At the r2SCAN level, Ge3O4(010) surface [Pbam] (terminated by Ge over O and O, from the bulk band edges) shows an E_vac − E_CBM of 3.4 eV. According to r2SCAN+U, CaCoO6Si2 pyroxene(010) surface (terminated by half a plane of O over Ca, from the bulk band edges) has an E_vac − E_CBM of 2.8 eV. According to r2SCAN, As2SrZn2(10-11) surface [P-3m1] (terminated by Zn over As, from the bulk band edges) has an E_vac − E_CBM of 3.0 eV. At the HSE06 level, the (100) surface of CuNbO3 [P21/c] (ending in O over CuNbO, from the bulk band edges) shows an E_vac − E_CBM of 4.3 eV. At the r2SCAN+rVV10 level, C2H8Br3CuNO(011) surface [P-1] (terminated by Cu over OH, from the bulk band edges) shows an E_vac − E_CBM of 5.6 eV. According to r2SCAN, monoclinic Cu2GeS3(010) surface (terminated by CuGeS2 over Cu2S2, from the bulk band edges) has an E_vac − E_CBM of 4.7 eV. At the HSE06 level, the (001) surface of VO(AsO4) [Pnma] (ending in 2 O (out of VO2) over V (out of VO2), O, As, 4 O, As, O, VO2 and VO2, from the bulk band edges) shows an E_vac − E_CBM of 5.3 eV. At the r2SCAN+rVV10 level, AuRbSe3U(011) surface [Cmcm] (terminated by Au over Se, from the bulk band edges) shows an E_vac − E_CBM of 4.3 eV. According to HSE06, Ba2Bi2O2S3(010) surface [C2/m] (terminated by Ba2Bi2O2S3 over Ba2Bi2O2S3, from the bulk band edges) has an E_vac − E_CBM of 2.4 eV. At the HSE06 level, Fe2K4O5(100) surface [P2_1/c] (terminated by K over O, from the bulk band edges) shows an E_vac − E_CBM of -0.1 eV. According to HSE06, Ag2Ga2SeTe3(11-1) surface [C2] (terminated by Se over AgGa, from the bulk band edges) has an E_vac − E_CBM of 4.3 eV. According to r2SCAN+U, the (110) surface of Fe2(OH)3Cl [C2/m] (ending in half a plane of Fe over H, from the bulk band edges) has an E_vac − E_CBM of 2.3 eV. At the HSE06 level, CuGd3O6(1-10) surface [P-1] (terminated by O over O and O, from the bulk band edges) shows an E_vac − E_CBM of 4.6 eV. According to r2SCAN, O3RuSr(11-1) surface [P2_1/m] (terminated by O over O and Ru, from the bulk band edges) has an E_vac − E_CBM of 3.4 eV. According to HSE06, BiGaPt2Zr2(112) surface [I-42d] (terminated by GaBi over Pt, from the bulk band edges) has an E_vac − E_CBM of 3.9 eV. According to r2SCAN+rVV10, P2S6Zn2(010) surface [C2/m] (terminated by ZnS2 over P2S2, from the bulk band edges) has an E_vac − E_CBM of 3.5 eV. At the HSE06 level, ordered Mg0.2Cd0.8Te(11-20) surface [R3m] (terminated by MgCd4Te5 over MgCd4Te5, from the bulk band edges) shows an E_vac − E_CBM of 4.0 eV. At the r2SCAN level, the (100) surface of Zr3Pd4Bi2Sb2 [I-42m] (ending in 2 Pd over Zr3Bi2Sb2, from the bulk band edges) shows an E_vac − E_CBM of 3.6 eV. At the r2SCAN+rVV10 level, the (100) surface of CuHg2AlTe4 [Pmn21] (ending in CuAlTe2 over Hg2Te2, from the bulk band edges) shows an E_vac − E_CBM of 4.4 eV. According to r2SCAN, Ba2HfO4(100) surface [I4/mmm] (terminated by Ba2HfO4 over Ba2HfO4, from the bulk band edges) has an E_vac − E_CBM of 0.4 eV. According to HSE06, the (010) surface of CuMg2(PO4)2 [P-1] (ending in half a plane of Cu over O, from the bulk band edges) has an E_vac − E_CBM of 4.0 eV. According to r2SCAN+rVV10, the (010) surface of C8H8Br2CoN2S2 [C2/c] (ending in 2 Br over 4 H, from the bulk band edges) has an E_vac − E_CBM of 4.5 eV. According to r2SCAN, Au2BaGeS4(010) surface [C222_1] (terminated by Ba over 2 S, from the bulk band edges) has an E_vac − E_CBM of 2.1 eV. At the HSE06 level, vacancy-ordered double perovskite Cl6Cs2Pt(110) surface (terminated by 2 Cl over Cs2PtCl2, from the bulk band edges) shows an E_vac − E_CBM of 4.8 eV.